In the lab, undoped La3NbO7 (phase not stated) shows a band gap of 3.9 eV (powder). Y_La (6-fold site) in orthorhombic La3NbO7 [Pnma, No. 62] (site fraction 1/12) was studied in LDA, where its computed widest gap in the density of states around E_F equals 2.935 eV and its computed energy gap between occupied and unoccupied states equals 2.935 eV.
When undoped ZnTiO3 (R-3) is measured, the band gap is 3.1 eV. Na_Ti in ilmenite-type zinc metatitanate [R-3, No. 148] (site fraction 1/8) was studied in PBE0, where its computed widest gap in the density of states around E_F equals 2.538 eV, its computed energy gap between occupied and unoccupied states equals 2.238 eV, its total spin moment m_s of the cell equals 3 μB and its largest atomic spin magnetic moment equals 0.573 μB.
Zn_Ag (site 1 of 2) in tetragonal Ag2TlAlS4 [I-4, No. 82] (site fraction 1/8) was studied in DD-RSH-CAM, where its computed widest gap in the density of states around E_F equals 1.337 eV and its computed energy gap between occupied and unoccupied states equals 0.000 eV.
Within r2SCAN, H_O (next to 2 Si) in K2NiF4-type dicalcium silicate [I4/mmm, No. 139] (site fraction 1/20) is found to have a computed widest gap in the density of states around E_F of 4.346 eV and a computed energy gap between occupied and unoccupied states of 0.393 eV.